formula & space group & case & method & remark & net spin magnetic moment per cell [μ_B] & largest atomic spin magnetic moment [μ_B] \\
\hline
ScGa$_{2}$AlN$_{4}$ & P$\bar{4}$2m & germanium replacing aluminum (Ge$_\text{Al}$), 1/4 substitution & PBE & doubtful & 0.318 & 0.008 \\
NaMnAs & P4/nmm & zinc replacing manganese (Zn$_\text{Mn}$), 1/8 substitution & LDA+U & - & 5.001 & 4.293 \\
RbSn$_{2}$P$_{3}$O$_{12}$ & R$\bar{3}$ & indium replacing tin (In$_\text{Sn}$) (site 2 of 2), 1/4 substitution & MS2 & - & 1 & 0.048 \\
CsGeBrI$_{2}$ & Pmm2 & selenium replacing iodine (Se$_\text{I}$) (site 1 of 3), Se doping level: 25% & r²SCAN & doubtful & 0.200 & 0.060 \\